First-principles data

| compound | space group | system | method | remark | result |
|---|---|---|---|---|---|
| one Sr atom on free-standing monolayer h-BN with a four-atom hole (one B and its three neighbours) | - | - | HSE06+rVV10 on r²SCAN+rVV10 geometries | the same calculation in r2SCAN+rVV10 missed its lab check | binding energy at the most stable site, relative to the free atom (positive = bound) 0.93 eV; saddle-point energy for permeation relative to the free atom 0.51 eV; energy relative to an adatom on the pristine sheet at its deepest site -0.69 eV; energy at the top of the pass-through path measured from the adatom state on the pristine monolayer 0.74 eV |
| one Pt atom on a free-standing 1H-MoS2 sheet with a MoS3 vacancy complex cut from the top side, three S neighbours of the missing Mo being absent | - | - | RPBE on r²SCAN+rVV10 geometries | the same calculation in r2SCAN+rVV10 missed its lab check | binding energy at the most stable site, relative to the free atom (positive = bound) 5.69 eV; saddle-point energy for permeation relative to the free atom -3.96 eV; energy relative to an adatom on the pristine sheet at its deepest site -3.55 eV; energy at the top of the pass-through path measured from the adatom state on the pristine monolayer -1.82 eV |
| single Al atom on freestanding pristine monolayer WS2 in the 1H phase | - | - | r²SCAN+rVV10 | this method missed its lab check | binding energy at the most stable site, relative to the free atom (positive = bound) 1.08 eV; saddle-point energy for permeation relative to the free atom 3.12 eV; energy relative to bulk Al at its deepest site 2.65 eV; relative energy of the pass-through transition state (zero: Al atom in its bulk) 6.85 eV |
| Ru | P63/mmc, #194 | Al_Ru-H_i pair, 96-site supercell, 3.54 Å apart, sharing 2 host neighbours, H beside 6 Ru | RPBE on rescaled r²SCAN geometries | not checked against measurements | binding energy (positive for attraction) 0.017 eV |
| one platinum adatom on unsupported graphene with a 555–777 reconstructed divacancy | - | - | HSE06+rVV10 on r²SCAN+rVV10 geometries | the same calculation in r2SCAN+rVV10 missed its lab check | binding energy at the most stable site, relative to the free atom (positive = bound) 2.58 eV; saddle-point energy for permeation relative to the free atom 0.54 eV; energy relative to an adatom on the pristine sheet at its deepest site -0.98 eV; energy at the top of the pass-through path measured from the adatom state on the pristine monolayer 2.14 eV |
| Al | Fm-3m | O-S pair (interstitial O and S off-centre on a vacant Al site), 108-site supercell, 2.79 Å apart, sharing no host neighbours, O beside 3 Al, S beside 3 Al | RPBE on rescaled r²SCAN geometries | not checked against measurements; takes r2SCAN's k-mesh correction, which is too large for this functional; may include binding to the vacancy beside S | binding energy (positive for attraction) 0.153 eV |
| one Li atom on free-standing graphene with a divacancy | - | - | HSE06+rVV10 on r²SCAN+rVV10 geometries | the same calculation in r2SCAN+rVV10 missed its lab check | binding energy at the most stable site, relative to the free atom (positive = bound) 2.39 eV; saddle-point energy for permeation relative to the free atom -0.99 eV; energy relative to an adatom on the pristine sheet at its deepest site -1.07 eV; energy at the top of the pass-through path measured from the adatom state on the pristine monolayer 0.34 eV |
| copper adatom on freestanding polycrystalline-type graphene with a 21.8° tilt grain boundary of pentagon-heptagon (5-7) dislocations | - | - | HSE06+rVV10 on r²SCAN+rVV10 geometries | the same calculation in r2SCAN+rVV10 missed its lab check | binding energy at the most stable site, relative to the free atom (positive = bound) 0.54 eV; saddle-point energy for permeation relative to the free atom 5.18 eV; energy relative to an adatom on the pristine sheet at its deepest site -0.29 eV; energy at the top of the pass-through path measured from the adatom state on the pristine monolayer 5.43 eV |